Computed values

Task: estimate the rev-vdW-DF2 result for Mo(C₆H₆)* on O-precovered Mo(321), 16.2 O nm⁻² (1.11 nm² cell) (remark: this method missed its lab check on clean surfaces; an adsorbed state may be short-lived; an adsorbate's ring lies on the surface, and has nearly left its metal; it binds differently on the clean surface).
Answer: E_ads − E_ads(clean surface), positive if weaker 0.74 eV

Q: What does optB88-vdW//rev-vdW-DF2 give for Ru(cymene)(tmm) adsorbed on Ru(0001) precovered with 10.1 H per nm² (1.59 nm² cell, cymene: p-cymene, tmm: trimethylenemethane) (remark: the same calculation in rev-vdW-DF2 missed its lab check on clean surfaces; the search may have missed a lower arrangement of the layer)?
A: The E_ads − E_ads(clean surface), positive if weaker is 0.39 eV.